Crystal; Space group; System; Functional; Remark; Result
monoclinic ordered NbAs0.25P0.75; #6; neutral vacant phosphorus site (VP) (site 3 of 6), 32 atoms per supercell, pure elements as reference; vdW-DF2; doubtful: it includes the strain energy of another functional's geometry; formation energy 3.19 eV
tetragonal BaNb7O9; #123; -; PBEsol+DMFT; -; "max. long-lived d moment (PM state) 0.092 Bohr magnetons; instantaneous d-shell moment (maximum over sites) 1.578 Bohr magnetons"
trigonal LaCu2P2(10-11) surface; #164; 12.1 Å slab; HISS; -; average DOS within approximately ±0.2 eV of the Fermi level 0.500 states/eV per atom
hexagonal Sr5Al5Sn; #187; neutral vacant strontium site (VSr) (16-fold site), 44 atoms per supercell, pure elements as reference; SCAN+rVV10; doubtful: it includes the strain energy of another functional's geometry; formation energy 1.73 eV
tetragonal EuZn; #123; neutral vacant europium site (VEu), 32-atom simulation cell; DFT (r2SCAN); -; "average DOS within approximately ±0.4 eV of the Fermi level 2.008 states/eV per atom; spin polarization near E_F 1.95 %; net spin magnetization integrated over the cell 6.993 Bohr magnetons; maximum site-projected spin moment 6.923 Bohr magnetons"
rhombohedral MgSc2Se(11-20) surface; #166; 7.2 Å slab; DFT (PBEsol); -; workfunction 3.25 eV
Hf4S5SeTe2; Pm; -; SevenNet-l3i5 (machine-learned potential); doubtful: it includes the strain energy of another functional's geometry; formation enthalpy -1.36 eV per atom
monoclinic InGa3Al2N6; #5; nitrogen-site carbon (CN) (site 1 of 3), 1 out of 18; DSH; -; "theoretical occupied-unoccupied gap 2.042 eV; net spin magnetization integrated over the cell 1 Bohr magnetons; maximum site-projected spin moment 0.415 Bohr magnetons"
IrO2; P42/mnm; Y substituting for Ir, 1 in 8; OFR2; -; average DOS within approximately ±0.4 eV of the Fermi level 0.527 states/eV per atom
monoclinic In4TaNb3O16; #5; -; DFT (r2SCAN); -; volume per atom 12.2 Å³/atom
orthorhombic LaYPd2In4(010) surface; #38; 9.1 Å slab; DFT (r2SCAN); -; surface energy per unit area 1.08 J/m2
monoclinic Ta2WV3C6; #12; neutral vacant vanadium site (Va_V) (site 1 of 2), 24 atoms per supercell, pure elements as reference; DFT (r2SCAN); -; formation energy 4.28 eV